1. ordered MnCoNiSn0.5Ge0.5 (space group P-4m2): r2SCAN meta-GGA volume 12.9 Å³/atom
2. zirconium tantalum nitride (ZrTaN) (space group P3m1): r2SCAN meta-GGA volume 14.7 Å³/atom
3. lead hafnium oxide (Pb2HfO4) (space group P42/mbc): HSE06 hybrid DFT volume 18.2 Å³/atom
4. calcium yttrium zirconium carbide (CaY2Zr2C3) (space group P63/mmc): r2SCAN meta-GGA volume 19.4 Å³/atom
5. Sr5O13P3 (space group P63/m): r2SCAN meta-GGA volume 14.4 Å³/atom
6. thallium tantalum fluoride (TlTaF8) (space group C2/m): r2SCAN+rVV10 volume 17.6 Å³/atom
7. Ni2PtGa (space group P4/mmm): r2SCAN meta-GGA volume 12.5 Å³/atom
8. K8Mg8IrBi7 (space group P4mm): r2SCAN+rVV10 volume 32.0 Å³/atom
9. TaSi4N7 (space group F-43m): r2SCAN meta-GGA volume 11.3 Å³/atom
10. Zr30KGe8N10Te4 (space group P2/m): r2SCAN meta-GGA volume 19.2 Å³/atom
11. lutetium zinc gallium oxide (Lu2ZnGa2O7) (space group P63mc): r2SCAN meta-GGA volume 11.9 Å³/atom
12. ThHg8Cu16Si7Te32 (space group P-42m): HSEsol volume 27.8 Å³/atom
13. Er-Au compound ErAu3 (space group Pmmn): r2SCAN meta-GGA volume 19.3 Å³/atom
14. Zn2Al2S5 (space group I-4m2): r2SCAN meta-GGA volume 21.4 Å³/atom
15. gallium orthovanadate (GaVO4) (space group Cmcm): r2SCAN+U+rVV10 volume 11.3 Å³/atom
16. scandium cobalt phosphide (ScCo2P2) (space group I4/mmm): r2SCAN meta-GGA volume 12.7 Å³/atom
17. SnGe2S3 (space group Pmn21): r2SCAN+rVV10 volume 22.2 Å³/atom
18. Zr-Ag-Hg compound Zr5AgHg2 (space group I4/mcm): r2SCAN meta-GGA volume 21.7 Å³/atom
19. ScIn2B3O9 (space group C2/c): r2SCAN meta-GGA volume 10.3 Å³/atom
20. NbCr4N (space group P4/nmm): r2SCAN meta-GGA volume 12.3 Å³/atom
21. cesium barium vanadium oxide (CsBaVO4) (space group Pnma): r2SCAN meta-GGA volume 18.4 Å³/atom
22. Si31P2Se31S32 (space group P1): optB86b-vdW volume 24.8 Å³/atom
23. barium tin oxide (BaSn2O5) (space group P-1): HSE06 hybrid DFT volume 16.3 Å³/atom
24. Sc5Si6 (space group Cmmm): r2SCAN meta-GGA volume 17.8 Å³/atom
25. lithium titanium sulfide (LiTi4S8) (space group F-43m): r2SCAN meta-GGA volume 19.3 Å³/atom
26. scandium(II) oxide (ScO) (space group Fm-3m): DFT (PBEsol) volume 10.7 Å³/atom
27. MgZr2N (space group R-3m): r2SCAN meta-GGA volume 18.0 Å³/atom
28. lithium vanadium boride (Li2VB4) (space group R-3m): r2SCAN meta-GGA volume 10.1 Å³/atom
29. Nb31Se4S4 (space group C2/m): r2SCAN meta-GGA volume 18.6 Å³/atom
30. Mo2NbTe5I (space group Pmmn): r2SCAN meta-GGA volume 27.7 Å³/atom
31. KBa4Ca(BO3)3Te (space group I4/mcm): r2SCAN meta-GGA volume 17.8 Å³/atom
32. MgZn6O7 (space group R3): HSE06 hybrid DFT volume 11.9 Å³/atom